Computed values

| formula | system | functional | remark | isotropic ²⁷Al HFCC [MHz] | ²⁷Al dipolar hyperfine coupling b (A∥ = a_iso + 2b) [MHz] |
|---|---|---|---|---|---|
| sapphire (Al2O3) | beryllium on the aluminum site (Be_Al), charge 0, spin 1/2, about C1 symmetry, nucleus: Al with 6 O at 1.85 to 1.97 Å, 3.35 Å from the atom with the most spin | r2SCAN on HSE06 geometries | the isotropic part lacks core polarization | -5.59 | 0.44 |
| 2H-AlN | pair made of gallium on the aluminum site and lithium on the aluminum site (Ga_Al–Li_Al), charge 0, spin 1, about Cs symmetry, nucleus: Al with 4 N at 1.86 to 1.89 Å, 1.89 Å from the atom with the most spin, mean of 2 alike | PBEsol on HSE06 geometries | the isotropic part lacks core polarization | -10.9 | 0.43 |